Computed values

## orthorhombic TiGe3O8 in Pmmm, Ga substitutional on Ge (site 2 of 3), 1 in 9
r²SCAN results
substitution energy: 1.24 eV